Simulation summary

Q: What does DFT (PBE) give for AlIn2N3 (space group Cmc2_1)?
A: The Hill-averaged shear modulus GH is 67.80 GPa and the aggregate Young's modulus Y (VRH) is 175.4 GPa.

Q: What does MEAM (force field) give for Cu3Co (space group C2/c)?
A: The Hill-averaged shear modulus GH is 55.31 GPa and the aggregate Young's modulus Y (VRH) is 148.6 GPa.

Q: What does SevenNet-l3i5 (machine-learned potential) give for CuRhF8 (space group Imm2) (remark: doubtful: the cell is unstable against strain in DFT)?
A: The Hill-averaged shear modulus GH is 7.71 GPa and the aggregate Young's modulus Y (VRH) is 19.60 GPa.

Task: estimate the r2SCAN+rVV10 result for CaPb3I8 (space group P-3m1).
Answer: Hill-averaged shear modulus GH 7.26 GPa, aggregate Young's modulus Y (VRH) 18.61 GPa, elastic tensor component C11 29.70 GPa, elastic tensor component C12 9.18 GPa, elastic tensor component C13 8.62 GPa and elastic tensor component C33 18.54 GPa

Task: estimate the PET-OMat-S (machine-learned potential) result for Sn2Pb6Se5TeS2 (space group Pm).
Answer: Hill-averaged shear modulus GH 14.65 GPa, aggregate Young's modulus Y (VRH) 37.95 GPa, highest phonon frequency at q = 0 for the cell used in the calculation 179.5 cm⁻¹ and energy of mixing ΔE_mix (reference states: Sn2Pb6Se5Te3 and Sn2Pb6Se5S3, both in space group Pm) 10.03 meV per atom

Q: What does DFT (PBEsol) give for In3PAsSb (space group P3m1) (remark: doubtful)?
A: The Hill-averaged shear modulus GH is 21.43 GPa, the aggregate Young's modulus Y (VRH) is 56.60 GPa, the elastic tensor component C11 is 82.34 GPa, the elastic tensor component C12 is 43.02 GPa, the elastic tensor component C13 is 30.63 GPa and the elastic tensor component C33 is 100.4 GPa.

Task: estimate the PET-OMat-S (machine-learned potential) result for VTi5C6 (space group C2/m).
Answer: Hill-averaged shear modulus GH 175.8 GPa, aggregate Young's modulus Y (VRH) 428.5 GPa, polycrystalline Poisson's ratio ν (Hill average) 0.218, aggregate compressional wave velocity VP 9.854 km/s, polycrystalline transverse sound velocity 5.914 km/s and Debye temperature from elastic constants 904.9 K

Task: estimate the GFN1-xTB (tight binding) result for GaIn3N4 (space group P-43m).
Answer: Hill-averaged shear modulus GH 35.85 GPa, aggregate Young's modulus Y (VRH) 93.65 GPa, energy of mixing ΔE_mix (reference states: GaN and InN, both in space group F-43m) -39.70 meV per atom, polycrystalline Poisson's ratio ν (Hill average) 0.306, Vickers hardness predicted by an empirical model 5.413 GPa and aggregate compressional wave velocity VP 4.594 km/s

Task: estimate the MACE-MPA-0 (machine-learned potential) result for Zr3Hf3N4O6 (space group Cm).
Answer: Hill-averaged shear modulus GH 76.27 GPa, aggregate Young's modulus Y (VRH) 199.7 GPa and polycrystalline Poisson's ratio ν (Hill average) 0.309

Q: What does MACE-MPA-0 (machine-learned potential) give for Sn3InCu2Au2 (space group P3m1)?
A: The Hill-averaged shear modulus GH is 20.05 GPa, the aggregate Young's modulus Y (VRH) is 54.99 GPa and the highest phonon frequency at q = 0 for the cell used in the calculation is 181.4 cm⁻¹.

Q: What does r2SCAN meta-GGA give for GaInS3 (space group R3c)?
A: The Hill-averaged shear modulus GH is 26.21 GPa, the aggregate Young's modulus Y (VRH) is 71.43 GPa, the elastic tensor component C11 is 142.3 GPa, the elastic tensor component C12 is 83.01 GPa, the elastic tensor component C13 is 50.44 GPa and the elastic tensor component C33 is 133.3 GPa.

Q: What does PET-MAD-S 1.6+D3(BJ) (machine-learned potential) give for In4Te2SeS (space group Cm)?
A: The Hill-averaged shear modulus GH is 14.88 GPa, the aggregate Young's modulus Y (VRH) is 37.91 GPa and the polycrystalline Poisson's ratio ν (Hill average) is 0.273.

Q: What does PET-MAD-S 1.6 (machine-learned potential) give for La2Li2Si2Ge (space group Cmc2_1)?
A: The Hill-averaged shear modulus GH is 39.94 GPa, the aggregate Young's modulus Y (VRH) is 98.29 GPa, the highest phonon frequency at q = 0 for the cell used in the calculation is 433.1 cm⁻¹, the energy of mixing ΔE_mix (reference states: Li2La2Ge3 and Li2La2Si3, both in space group Cmcm) is 17.94 meV per atom, the polycrystalline Poisson's ratio ν (Hill average) is 0.230 and the aggregate compressional wave velocity VP is 4.943 km/s.

Q: What does PET-OMAD-S (machine-learned potential) give for AlGaIn2SbAs3 (space group Cm)?
A: The Hill-averaged shear modulus GH is 25.59 GPa, the aggregate Young's modulus Y (VRH) is 66.11 GPa, the highest phonon frequency at q = 0 for the cell used in the calculation is 324.6 cm⁻¹ and the energy of mixing ΔE_mix (reference states: In2GaAlSb4 and In2GaAlAs4, both in space group Cm) is 26.46 meV per atom.

Task: estimate the MACE-MPA-0 (machine-learned potential) result for TiHfGe2Si2 (space group C2).
Answer: Hill-averaged shear modulus GH 87.06 GPa, aggregate Young's modulus Y (VRH) 216.2 GPa, polycrystalline Poisson's ratio ν (Hill average) 0.242, aggregate compressional wave velocity VP 5.881 km/s, polycrystalline transverse sound velocity 3.433 km/s and Debye temperature from elastic constants 449.6 K

Task: estimate the PET-OMat-S (machine-learned potential) result for VNbBi2O8 (space group I-4m2).
Answer: Hill-averaged shear modulus GH 33.06 GPa, aggregate Young's modulus Y (VRH) 90.37 GPa, highest phonon frequency at q = 0 for the cell used in the calculation 851.2 cm⁻¹, polycrystalline Poisson's ratio ν (Hill average) 0.367, aggregate compressional wave velocity VP 5.056 km/s and polycrystalline transverse sound velocity 2.318 km/s

Task: estimate the MACE-MPA-0+D3(BJ) (machine-learned potential) result for ReMnS4 (space group P-1).
Answer: Hill-averaged shear modulus GH 27.51 GPa, aggregate Young's modulus Y (VRH) 71.19 GPa and polycrystalline Poisson's ratio ν (Hill average) 0.294

Q: What does DFT (PBE) give for Sn4PdNi3Zr4 (space group P-43m)?
A: The Hill-averaged shear modulus GH is 67.76 GPa, the aggregate Young's modulus Y (VRH) is 171.2 GPa, the highest phonon frequency at q = 0 for the cell used in the calculation is 220.9 cm⁻¹, the energy of mixing ΔE_mix (reference states: ZrNiSn and ZrPdSn, both in space group F-43m) is 7.835 meV per atom, the polycrystalline Poisson's ratio ν (Hill average) is 0.264 and the aggregate compressional wave velocity VP is 5.214 km/s.

Q: What does PET-MAD-S 1.6 (machine-learned potential) give for InSr3 (space group Fm-3m)?
A: The Hill-averaged shear modulus GH is 7.18 GPa, the aggregate Young's modulus Y (VRH) is 19.29 GPa, the elastic tensor component C11 is 22.55 GPa, the elastic tensor component C12 is 19.31 GPa, the elastic tensor component C44 is 16.96 GPa and the polycrystalline Poisson's ratio ν (Hill average) is 0.342.

Q: What does PET-OMat-S (machine-learned potential) give for MoW3B8 (space group P3m1)?
A: The Hill-averaged shear modulus GH is 218.0 GPa, the aggregate Young's modulus Y (VRH) is 534.6 GPa, the elastic tensor component C11 is 594.9 GPa, the elastic tensor component C12 is 150.8 GPa, the elastic tensor component C13 is 191.8 GPa and the elastic tensor component C33 is 679.1 GPa.

Q: What does PBEsol+D3 give for KH (space group Fm-3m)?
A: The Hill-averaged shear modulus GH is 10.88 GPa, the aggregate Young's modulus Y (VRH) is 26.05 GPa, the elastic tensor component C11 is 32.40 GPa, the elastic tensor component C12 is 5.27 GPa, the elastic tensor component C44 is 9.39 GPa and the polycrystalline Poisson's ratio ν (Hill average) is 0.197.

Q: What does WC give for CdO (space group F-43m)?
A: The Hill-averaged shear modulus GH is 16.21 GPa, the aggregate Young's modulus Y (VRH) is 46.40 GPa, the elastic tensor component C11 is 121.4 GPa, the elastic tensor component C12 is 107.9 GPa, the elastic tensor component C44 is 28.83 GPa and the polycrystalline Poisson's ratio ν (Hill average) is 0.431.

Q: What does MACE-MPA-0 (machine-learned potential) give for TiHfSiGeO8 (space group I-4m2)?
A: The Hill-averaged shear modulus GH is 70.38 GPa, the aggregate Young's modulus Y (VRH) is 189.6 GPa, the elastic tensor component C11 is 291.2 GPa, the elastic tensor component C12 is 169.2 GPa, the elastic tensor component C13 is 139.4 GPa and the elastic tensor component C33 is 390.4 GPa.

Q: What does DFT (PBEsol) give for zinc-blende GaSb (space group F-43m)?
A: The Hill-averaged shear modulus GH is 30.70 GPa, the aggregate Young's modulus Y (VRH) is 76.94 GPa, the elastic tensor component C11 is 80.88 GPa, the elastic tensor component C12 is 37.45 GPa, the elastic tensor component C44 is 38.72 GPa and the polycrystalline Poisson's ratio ν (Hill average) is 0.253.
In experiments on it, the shear modulus is 34 GPa (polycrystal, 298 K), the Young's modulus is 85 GPa (polycrystal, 298 K), the C11 is 88.42 GPa (zincblende, 298 K), the C12 is 40.4 GPa (ZnS type, single crystal, adiabatic), the C44 is 43.3 GPa (zincblende, single crystal) and the Poisson's ratio is 0.3 (sphalerite).

Q: What does DFT-LDA give for rock-salt CaTe?
A: The Hill-averaged shear modulus GH is 28.04 GPa, the aggregate Young's modulus Y (VRH) is 69.75 GPa, the elastic tensor component C11 is 106.4 GPa, the elastic tensor component C12 is 14.80 GPa, the elastic tensor component C44 is 19.97 GPa and the polycrystalline Poisson's ratio ν (Hill average) is 0.244.

Task: estimate the PET-OMAD-S (machine-learned potential) result for NbTaTi6Si8 (space group Cmmm).
Answer: Hill-averaged shear modulus GH 51.20 GPa, aggregate Young's modulus Y (VRH) 137.0 GPa, highest phonon frequency at q = 0 for the cell used in the calculation 392.0 cm⁻¹ and energy of mixing ΔE_mix (reference states: Ti3TaSi4 and Ti3NbSi4, both in space group Pmmm) -0.146 meV per atom

Task: estimate the MACE-MPA-0 (machine-learned potential) result for InScN2 (space group R-3m).
Answer: Hill-averaged shear modulus GH 93.86 GPa, aggregate Young's modulus Y (VRH) 235.1 GPa, elastic tensor component C11 338.1 GPa, elastic tensor component C12 111.2 GPa, elastic tensor component C13 72.13 GPa and elastic tensor component C33 257.2 GPa

Q: What does PET-OMat-S (machine-learned potential) give for MgSiAsP (space group I2_12_12_1)?
A: The Hill-averaged shear modulus GH is 30.95 GPa, the aggregate Young's modulus Y (VRH) is 79.94 GPa, the highest phonon frequency at q = 0 for the cell used in the calculation is 445.2 cm⁻¹, the energy of mixing ΔE_mix (reference states: MgSiP2 and MgSiAs2, both in space group I-42d) is 4.736 meV per atom, the polycrystalline Poisson's ratio ν (Hill average) is 0.292 and the aggregate compressional wave velocity VP is 6.011 km/s.

Q: What does PET-OMat-S (machine-learned potential) give for PVO4 (space group I-4)?
A: The Hill-averaged shear modulus GH is 8.78 GPa, the aggregate Young's modulus Y (VRH) is 21.71 GPa, the elastic tensor component C11 is 35.87 GPa, the elastic tensor component C12 is -6.01 GPa, the elastic tensor component C13 is 9.45 GPa and the elastic tensor component C33 is 26.39 GPa.

Q: What does PET-OMat-S+D3(BJ) (machine-learned potential) give for ZnMgY4S8 (space group F-43m)?
A: The Hill-averaged shear modulus GH is 25.04 GPa, the aggregate Young's modulus Y (VRH) is 66.89 GPa, the highest phonon frequency at q = 0 for the cell used in the calculation is 339.4 cm⁻¹, the energy of mixing ΔE_mix (reference states: Y2ZnS4 and Y2MgS4, both in space group Fd-3m) is 1.361 meV per atom, the polycrystalline Poisson's ratio ν (Hill average) is 0.336 and the aggregate compressional wave velocity VP is 5.357 km/s.

Task: estimate the SevenNet-l3i5 (machine-learned potential) result for SrCaMo2O8 (space group I-4).
Answer: Hill-averaged shear modulus GH 28.05 GPa, aggregate Young's modulus Y (VRH) 73.68 GPa, elastic tensor component C11 111.9 GPa, elastic tensor component C12 49.82 GPa, elastic tensor component C13 44.13 GPa and elastic tensor component C33 95.53 GPa

Task: estimate the PET-MAD-S 1.6+D3(BJ) (machine-learned potential) result for W2MoS5Se (space group Cm).
Answer: Hill-averaged shear modulus GH 39.06 GPa and aggregate Young's modulus Y (VRH) 95.57 GPa